Computed values

Pt in place of Mo at the interface of MoSi2(001) on Si(110), 0.8×10¹⁴ per cm²; DFT (r2SCAN) (remark: an idealized interface; this method failed its lab check); shift of the electron barrier (doped less clean): 0.00 eV
Fm-3m La(111) on Fm-3m Li2S(110); r²SCAN+rVV10 with HSE06 band edges (remark: this method failed a lab check: a barrier's change between two metals on one substrate); electron barrier: 0.64 eV; hole barrier: 3.69 eV
film of Zn(0001) (P63/mmc) on LaMg2(111) (Fd-3m); r²SCAN+rVV10; work of separation: 1.79 J/m²; shortest distance across: 2.82 Å; contact potential: 1.25 eV
film of Li2Te(110) (Fm-3m) on HfGeO4(112) (I41/a); r²SCAN+rVV10; work of separation: 1.03 J/m²; shortest distance across: 1.81 Å; interface dipole: -1.44 eV
film of SnF4(001) (I4/mmm) on PbBi2S4(001) (Pnma); r²SCAN+rVV10; work of separation: 0.23 J/m²; shortest distance across: 2.89 Å; interface dipole: 1.11 eV
Cm ScAl3N4(010) [wurtzite (11-20)] on Cmc21 Ca3Ti2O7(110); r²SCAN+rVV10 with HSE06 band edges; valence offset (film less substrate): 1.48 eV; conduction offset (film less substrate): 2.49 eV
interstitial sodium at the interface of Si0.75Ge0.25 grown on (001)-oriented silicon, incorporated dose: 1.69x10^14 at/cm2; DFT (r2SCAN) (remark: the alloy is an ordered stand-in); energy relative to the main interface site (as an interstitial, in the interior of Si): 0.16 eV; energy relative to the main interface site (as an interstitial, in the interface): 0.00 eV; energy relative to the main interface site (as an interstitial, in the interior of Si0.75Ge0.25): -0.01 eV
film of CaTi2O4(001) (Cmcm) on Nb2C(100) (Pnma); r²SCAN+rVV10; work of separation: 3.53 J/m²; shortest distance across: 2.13 Å; contact potential: -0.61 eV
film of NbTe4(100) (P4/mcc) on SnO2(110) (P42/mnm); r²SCAN+rVV10 (remark: this method failed a lab check: work of separation); work of separation: 0.65 J/m²
film of NdCd(100) (Pm-3m) on GeS(001) (Pnma); r²SCAN+rVV10 (remark: this method failed a lab check: work of separation); work of separation: 1.00 J/m²
film of Ba3W2O9(01-12) (R-3c) on Ta3N5(001) (Cmcm); r²SCAN+rVV10; work of separation: 0.96 J/m²; shortest distance across: 2.05 Å; interface dipole: -0.86 eV
film of NbN(100) (Fm-3m) on Pd3B(001) (Pnma); r²SCAN+rVV10; work of separation: 2.25 J/m²; shortest distance across: 2.27 Å; contact potential: -1.76 eV
Pnma PdGe(011) on I4/mmm Gd2BiO2(101); r²SCAN+rVV10; work of separation: 1.19 J/m²; shortest distance across: 1.88 Å; contact potential: 2.58 eV
film of HoRh(111) (Pm-3m) on B6O(0001) (R-3m); r²SCAN+rVV10 (remark: this method failed a lab check: work of separation); work of separation: 3.95 J/m²
F-43m GaP(111)B on F-43m AlAs(111)A, fit 3; r²SCAN+rVV10 (remark: not checked against measurements); valence offset (film less substrate): 0.04 eV; conduction offset (film less substrate): 0.14 eV
Co2Si(001) (Pnma) on GeTe(11-20) (R3m); r²SCAN+rVV10 with HSE06 band edges (remark: this method failed a lab check: a barrier's change between two metals on one substrate); electron barrier: 0.56 eV
As2Te3(001) (C2/m)/SrBi2Ta2O9(100) (Cmc21) interface; r²SCAN+rVV10 with HSE06 band edges; valence offset (film less substrate): 2.98 eV; conduction offset (film less substrate): -0.09 eV
film of As(0001) (R-3m) on MgAl2Se4(0001) (R-3m); r²SCAN+rVV10; shortest distance across: 3.85 Å; interface dipole: 0.23 eV
interface of ZnO with Mg0.25Cd0.0625Zn0.6875O on a (0001) ZnO substrate; HSE06 with spin–orbit coupling; electron barrier from the first layer into the second: 0.166 eV; calculated first layer's gap: 2.472 eV; calculated second layer's gap: 2.873 eV
monolayer α-In2Se3 (octahedral In down) on VS2; r²SCAN+rVV10; unrelaxed work of separation: 0.269 J/m²; spacing: 3.286 Å; work function of the contact: 5.681 eV; change of vacuum level on adding the sheet: -1.449 eV
film of InN(11-20) (P63mc) on CrN(100) (Fm-3m); r²SCAN+rVV10; work of separation: 1.66 J/m²; shortest distance across: 2.07 Å; interface dipole: 0.53 eV
Ti(0001) on LaAlO3(11−20) (rhombohedral perovskite structure); r²SCAN+rVV10 with HSE06 band edges (remark: the interface didn't stay intact); electron barrier: 0.78 eV
P4/n SrBr2(110) on P-421m BaSe3(101); r²SCAN+rVV10; work of separation: 0.59 J/m²; shortest distance across: 3.20 Å; interface dipole: 0.75 eV
film of HfTe2(0001) (P-3m1) on Bi2OS2(001) (P4/nmm); r²SCAN+rVV10; shortest distance across: 3.70 Å; interface dipole: -0.04 eV